First-principles data

the gas-phase dissociative ionization e⁻ + allyl → C2H3⁺ + CH2 + 2 e⁻ (parent molecule: allyl radical) was studied in CCSD(T)//ωB97X-D3(BJ) (remark: not checked against measurements), where its thermochemical threshold energy at 0 K equals 13.88 eV.